Task: estimate the HSE06 result for Ag on Mo's site in free-standing monolayer 2H-MoTe2 (remark: such sites, shapes and spins missed their lab check).
Answer: nearest-neighbor Ag–Te distance in charge state -2 2.76 Å and Bader charge of the Ag atom in charge state -2 0.09 e